Calculated properties

According to r²SCAN, an O vacancy with added 2 F near the interface of amorphous Al2O3 on amorphous InGaZn4O7 (0.4 Å into the amorphous Al2O3 from interface 2) (remark: one site in one model; a nearby site is lower; a lower state of another sort isn't counted; includes a wider rearrangement of the stack; an unsure charge correction; a lower structure may be missing; not checked against measurements) has a binding energy (positive if bound) relative to 2 separate atoms of interstitial F 3.7 Å into the amorphous Al2O3 (Fermi level at the VBM of amorphous InGaZn4O7) of 3.34 eV, a binding energy (positive if bound) relative to 2 separate atoms of interstitial F 3.7 Å into the amorphous Al2O3 (Fermi level at mid-gap of amorphous InGaZn4O7) of 3.34 eV and a binding energy (positive if bound) relative to 2 separate atoms of interstitial F 3.7 Å into the amorphous Al2O3 (Fermi level at the CBM of amorphous InGaZn4O7) of 3.34 eV.